Calculations on N on O's site next to Y on Hf's site in monoclinic HfO2 (space group P21/c) (charge -1, spin 1/2, on the O site with 4 Hf at a mean 2.20 Å, about C1 symmetry, nucleus: Y with 6 O at 2.14 to 2.32 Å and 1 N at 2.45 Å, part of the defect, 2.45 Å from the atom with the most spin) with HSE06 (remark: this charge is never the stable one) yield a site spin magnetisation (Voronoi-cell integration) of 0.034 electrons, a s contribution to the site's PAW-sphere spin magnetisation of 0.003 electrons, a l = 1 component of the spin population in the atom's PAW sphere of 0.028 electrons, a d contribution to the site's PAW-sphere spin magnetisation of 0.030 electrons and a f-electron spin density integrated over the atomic PAW sphere of 0.007 electrons.

With PBEsol on HSE06 geometries, we obtain for Cd on Ga's site next to Zn on Ga's site in zinc-blende GaP (space group F-43m) (charge -1, spin 1/2, about Cs symmetry, nucleus: P with 4 Ga at 2.35 to 2.37 Å, 3.73 Å from the atom with the most spin, mean of 2 alike) a site spin magnetisation (Voronoi-cell integration) of 0.024 electrons.

Calculations on Cd on Ga's site next to Mn on Ga's site in wurtzite GaN (space group P63mc) (charge 0, spin 3/2, about Cs symmetry, nucleus: Cd with 4 N at 2.16 to 2.26 Å, part of the defect, 3.21 Å from the atom with the most spin) with r²SCAN on HSE06 geometries yield a site spin magnetisation (Voronoi-cell integration) of 0.003 electrons.

With PBEsol on HSE06 geometries, we obtain for Al on Zr's site next to F on O's site in HfZrO4 (space group Pc) (polar orthorhombic phase, Hf and Zr in alternate (001) planes, charge +1, spin 1/2, on the O site with 2 Hf and 1 Zr at a mean 2.11 Å, about C1 symmetry, nucleus: Hf with 7 O at 2.05 to 2.29 Å, 3.64 Å from the atom with the most spin) (remark: a lower, rearranged state exists) a site spin magnetisation (Voronoi-cell integration) of -0.001 electrons.

Calculations on a Ge atom occupying a Si lattice site adjacent to a F atom occupying a C lattice site in 4H-silicon carbide (4H polytype, charge 0, spin 1/2, on the hexagonal site of Si and the quasi-cubic site of C, about C1 symmetry, nucleus: Si with 4 C at 1.89 to 1.90 Å, 2.66 Å from the atom with the most spin) with DD-PBE0 on HSE06 geometries yield a site spin magnetisation (Voronoi-cell integration) of 0.066 electrons.

Calculations on a Sn substitutional adjacent to a Pt substitutional in silicon-I (charge +1, spin 1/2, about Cs symmetry, nucleus: Si with 1 Pt at 2.34 Å and 3 Si at 2.34 to 2.39 Å, 4.04 Å from the atom with the most spin, mean of 2 alike) with DD-PBE0 on HSE06 geometries yield a site spin magnetisation (Voronoi-cell integration) of 0.066 electrons.

With r²SCAN on HSE06 geometries, we obtain for a La atom occupying an Al lattice site adjacent to a Ge atom occupying an Al lattice site in alpha-alumina (charge 0, spin 1/2, about C1 symmetry, nucleus: La with 9 O at 2.14 to 2.88 Å, part of the defect, 3.31 Å from the atom with the most spin) (remark: this charge is never the stable one) a site spin magnetisation (Voronoi-cell integration) of 0.001 electrons.

With r²SCAN on HSE06 geometries, we obtain for a missing O atom adjacent to a Ti atom occupying a Zr lattice site in monoclinic zirconia (space group P2₁/c, no. 14) (charge -1, spin 1/2, on the O site with 3 Zr at a mean 2.09 Å, about C1 symmetry, nucleus: Zr with 6 O at 2.04 to 2.29 Å, 3.85 Å from the atom with the most spin) a site spin magnetisation (Voronoi-cell integration) of -0.126 electrons.